DFT results

| crystal | symmetry | system | theory | remark | result |
|---|---|---|---|---|---|
| Ca2PdCuP2 | P-6m2, #187 | neutral Ca monovacancy, 24-atom cell, chemical potentials of the pure elements | SevenNet-0 (machine-learned potential) | - | defect formation enthalpy ΔHf 3.1 eV |
| Ir5RhCo8 | C2, #5 | - | DFT (PBEsol) | - | net magnetic moment μ 0.8 μ_B/atom |
| ordered V2In0.5Al0.5C | P-6m2, #187 | neutral antisite In on the Al sublattice, 32-atom cell, chemical potentials of the pure elements | r2SCAN+SOC | doubtful: it includes the strain energy of another functional's geometry | defect formation enthalpy ΔHf 0.7 eV |
| Nb10Ga6C | P-31m, #162 | Si substitutional on Ga, 1 out of 12 | HSE06 hybrid DFT | - | density of states within about 0.4 eV of the Fermi energy 0.391 states/eV per atom |